Calculated properties

At the MACE-MPA-0 (machine-learned potential) level, Rb3CrBr6 [I4/mmm] shows an atomic volume of 42 Å³/atom.
At the DFT-PBE level, CdPbS2 [P-4m2] shows an E_form of -0.5 eV per atom.
According to PET-OMAD-S (machine-learned potential), Zr4CBi4 [I4/mmm] has a single-crystal elastic constant C11 of 81.29 GPa, a single-crystal elastic constant C12 of 44.33 GPa, a single-crystal elastic constant C13 of 51.33 GPa, a single-crystal elastic constant C33 of 118.6 GPa and a single-crystal elastic constant C44 of -5.10 GPa.
According to DFT (LDA), LaTaO4 [Cmc21] (+1% biaxial strain in the (001) plane) has an electron effective mass of 1.06 m0.
At the revTPSS level, Mg₂LuB₆ [Cmmm, no. 65] (remark: doubtful: it includes the strain energy of another functional's geometry) shows an E_form of -0.4 eV per atom.
At the DFT-PBE level, SnGeS2 [R-3m] shows a mass density of 4.741 g/cc, an average nearest-neighbor distance of 2.785 Å, an a-axis length of 3.977 Å, a c-axis length of 19.60 Å and a mean S-site bond distance (CN = 6) of 2.819 Å.
According to PBE+D3(BJ), TaPt3Se8 [P2/m] has an a-axis length of 5.413 Å, a unit-cell parameter b of 3.691 Å, a c-axis length of 12.67 Å, a mass density of 9.174 g/cc, an average nearest-neighbor distance of 2.536 Å and a conventional-cell β of 90.52 °.
At the DFT-PBE level, sodium hexachlorostannate [P4/mnc, no. 128] shows an E_form of -1.3 eV per atom.